DFT results

formula & symmetry & theory & result \\
\hline
BaMgIn$_3$ & I4mm, #107 & WC & density of states within about 0.2 eV of the Fermi level 0.373 states/eV per atom \\
MgNi2In & P4/mmm & TPSS & formation energy -0.16 eV per atom \\